Calculated properties

formula, system, functional, remark, change in adsorption energy from the clean surface (positive if weaker) [eV]
"adsorbed MoF6 on tetragonal MoSi2(112) (Si termination, 14.5 F/nm² preadsorbed)", A = 1.24 nm², RPBE//rev-vdW-DF2, the same calculation in rev-vdW-DF2 missed its lab check on clean surfaces; the surface itself rearranges; the layer rearranges into a lower form than its reference; it may split as it lands; a ligand has nearly left the adsorbed molecule; the layer has a lower arrangement that the search missed; may include a further rebuilding of the surface, 2.25
MoCl5 on NH-precovered Mo(321) (10.8 NH/nm²), A = 1.11 nm², optB88-vdW//rev-vdW-DF2, "the same calculation in rev-vdW-DF2 missed its lab check on clean surfaces; the layer rearranges into a higher form than its reference, and a lower one may exist; an adsorbed state may be short-lived; it may split as it lands", 3.29
"AlI3/NiAl(110) (Al/Ni termination, Cp precoverage 3.7 nm⁻²)", A = 1.64 nm², optB88-vdW//rev-vdW-DF2, the same calculation in rev-vdW-DF2 missed its lab check on clean surfaces; an adsorbed state may be short-lived; it may split as it lands; the clean surface's cell may differ in width; it binds differently on the clean surface, 0.36
"SiH2I2(ads) on (Co,Si)-terminated CoSi(100) with CH2CHCH2(ads) already present at 3.4 nm⁻²", A = 1.17 nm², rev-vdW-DF2, "this method missed its lab check on clean surfaces; the layer rearranges into a higher form than its reference, and a lower one may exist; it may split as it lands; an adsorbate has partly split; an adsorbed state may be short-lived", 1.00
Rh(C2H4)2Cp adsorbed on Rh(211) precovered with 7.9 NH per nm², A = 1.78 nm², optB88-vdW//rev-vdW-DF2, the same calculation in rev-vdW-DF2 missed its lab check on clean surfaces; it binds differently on the clean surface, 1.86
Cu(P(CH3)3)(acac) adsorbed on Al-terminated θ-CuAl2(001) precovered with 1.6 acac per nm², "1.83 nm² cell, acac: acetylacetonate", rev-vdW-DF2, this method missed its lab check on clean surfaces; the surface itself rearranges; an adsorbed state may be short-lived; it may split as it lands; a bond is so stretched that an adsorbate may be little more than its pieces, 0.02
RuCl2(CO)3 adsorbed on Ru(0001) precovered with 15.7 Zn per nm², 1.02 nm² cell, rev-vdW-DF2, this method missed its lab check on clean surfaces; it may split as it lands; an adsorbed state may be short-lived, 2.65
AlH(CH3) adsorbed on Al-terminated RuAl(100) precovered with 2.5 Me-amd per nm², "1.61 nm² cell, Me-amd: N,N'-dimethylacetamidinate", optB88-vdW//rev-vdW-DF2, the same calculation in rev-vdW-DF2 missed its lab check on clean surfaces; the clean surface's cell may differ in width, -0.11